With ωB97M-V with measured sublimation enthalpies, we obtain for the reaction MoO2(acac)2(g) + 4 HCHO(g) → Mo(s) + 2 C2H2(g) + 10 CO(g) + 9 H2(g) (acac: acetylacetonate) (remark: this method missed its lab check) an enthalpy of reaction at 298 K of 10.54 eV. Calculations on the deposition of NbSi<sub>2</sub>(s) from NbF<sub>5</sub>(g) and 13/4 SiH<sub>4</sub>(g), releasing 5/4 SiF<sub>4</sub>(g) and 13/2 H<sub>2</sub>(g) with ωB97M-V with measured sublimation enthalpies and rev-vdW-DF2's formation energy of the solid (remark: this method missed its lab check) yield an enthalpy of reaction at 298 K of -4.86 eV. Calculations on the conversion of 2 Ru(CO)<sub>4</sub> and 3 SiH<sub>3</sub>N(CH<sub>3</sub>)<sub>2</sub> gas molecules into one formula unit of solid Ru<sub>2</sub>Si<sub>3</sub> plus 3 CH<sub>3</sub>NCH<sub>2</sub>, 8 CO and 6 H<sub>2</sub> in the gas phase with ωB97M-V with measured sublimation enthalpies and rev-vdW-DF2's formation energy of the solid (remark: this method missed its lab check) yield an enthalpy of reaction at 298 K of 1.02 eV. With ωB97M-V with measured sublimation enthalpies, we obtain for the reaction Rh(Me-amd)(CO)2(g) + 4 H2O(g) → Rh(s) + 2 CO2(g) + 2 HCN(g) + 2 CO(g) + 15/2 H2(g) (Me-amd: N,N'-dimethylacetamidinate) (remark: this method missed its lab check) an enthalpy of reaction at 298 K of 4.58 eV. With ωB97M(2) with measured sublimation enthalpies and rev-vdW-DF2's formation energy of the solid, we obtain for the reaction Co(tmeda)Cl2(g) + 6 SiH3Cl(g) → CoSi2(s) + tmeda(g) + 4 SiCl2(g) + 9 H2(g) (tmeda: tetramethylethylenediamine) (remark: the same calculation in ωB97M-V missed its lab check) an enthalpy of reaction at 298 K of 4.10 eV. Calculations on the reaction 3 Mo(PF3)6(g) + 2 Si2Cl6(g) → Mo3Si(s) + 3 SiCl4(g) + 18 PF3(g) with ωB97M-V with measured sublimation enthalpies and rev-vdW-DF2's formation energy of the solid (remark: this method missed its lab check) yield an enthalpy of reaction at 298 K of 5.01 eV. With ωB97M-V with measured sublimation enthalpies and rev-vdW-DF2's formation energy of the solid, we obtain for the reaction WCl<sub>6</sub>(g) + 5 SiH<sub>2</sub>I<sub>2</sub>(g) → WSi<sub>2</sub>(s) + 3 SiCl<sub>2</sub>(g) + 10 HI(g) (remark: this method missed its lab check) an enthalpy of reaction at 298 K of 4.13 eV. Calculations on the reaction Ni(Me-amd)2(g) → Ni(s) + 2 CH3NC(CH3)NCH2(g) + H2(g) (Me-amd: N,N'-dimethylacetamidinate) with CCSD(T) with measured sublimation enthalpies yield an enthalpy of reaction at 298 K of 1.85 eV. With CCSD(T) with measured sublimation enthalpies, we obtain for the reaction Ru(CH2CHCHCH2)(PhEt)(g) + 24 N2O(g) → Ru(s) + 12 CO2(g) + 8 H2(g) + 24 N2(g) (PhEt: ethylbenzene) an enthalpy of reaction at 298 K of -72.18 eV. With CCSD(T) with measured sublimation enthalpies and rev-vdW-DF2's formation energy of the solid, we obtain for the reaction TiCl4(g) + 7/2 [AlH(CH3)2]2(g) → TiAl2(s) + 4 Al(CH3)2Cl(g) + AlH2(CH3)(g) + 5 CH4(g) an enthalpy of reaction at 298 K of -1.81 eV. Calculations on the reaction Ir(Me-amd)(CO)2(g) + 1/2 [AlI3]2(g) → IrAl(s) + CH3NC(CH3)NCH2(g) + 2 CO(g) + 1/2 H2(g) + 3/2 I2(g) (Me-amd: N,N'-dimethylacetamidinate) with CCSD(T) with measured sublimation enthalpies and rev-vdW-DF2's formation energy of the solid yield an enthalpy of reaction at 298 K of 3.84 eV. With ωB97M(2) with measured sublimation enthalpies and rev-vdW-DF2's formation energy of the solid, we obtain for the reaction Ta(N(CH3)2)5(g) + 3 AlH3(N(CH3)3)(g) → Al3Ta(s) + 3 N(CH3)3(g) + 5 CH3NCH2(g) + 7 H2(g) (remark: the same calculation in ωB97M-V missed its lab check) an enthalpy of reaction at 298 K of 5.97 eV. With ωB97M(2) with measured sublimation enthalpies, we obtain for the reaction Ir(MeCp)(chd)(g) + 6 N2H4(g) → Ir(s) + 12 HCN(g) + 27/2 H2(g) (chd: 1,3-cyclohexadiene) (remark: the same calculation in ωB97M-V missed its lab check) an enthalpy of reaction at 298 K of 9.45 eV. With ωB97M(2) with measured sublimation enthalpies and rev-vdW-DF2's formation energy of the solid, we obtain for the reaction Ni(tmeda)Cl2(g) + 2 SiH4(g) → NiSi(s) + tmeda(g) + SiCl2(g) + 4 H2(g) (tmeda: tetramethylethylenediamine) (remark: the same calculation in ωB97M-V missed its lab check) an enthalpy of reaction at 298 K of 0.22 eV. Calculations on the reaction 3 Ir(CH2CHCH2)(CO)3(g) + SiHCl3(g) + 5/2 H2(g) → Ir3Si(s) + 3 CH3CHCH2(g) + 9 CO(g) + 3 HCl(g) with ωB97M-V with measured sublimation enthalpies and rev-vdW-DF2's formation energy of the solid (remark: this method missed its lab check) yield an enthalpy of reaction at 298 K of 2.36 eV. With ωB97M(2) with measured sublimation enthalpies and rev-vdW-DF2's formation energy of the solid, we obtain for the reaction TiI4(g) + 4/3 SiH3N(CH3)2(g) → TiSi(s) + 1/3 SiI4(g) + 4/3 HN(CH3)2(g) + 8/3 HI(g) (remark: the same calculation in ωB97M-V missed its lab check) an enthalpy of reaction at 298 K of 2.01 eV.